Calculated properties

According to PBEsol on rescaled r²SCAN geometries, cleavage through a sheet of Mn on Cu sites in the (111) plane of Cu (Fm-3m) (9.04 Mn per nm² or 1 per 2 primitive cells of the plane, neutral cell, cut between atomic planes 2.06 Å apart) (remark: not checked against measurements) has a W_sep(with Mn) − W_sep(pure) per Mn atom for rigid cleavage of 0.12 eV, a σ_max of the rigid traction–separation curve (estimated at the r²SCAN peak position) of 24.8 GPa and a relative change in maximum cleavage stress with respect to the pristine crystal, estimated at the separation where the r²SCAN traction peaks of 5.2 %.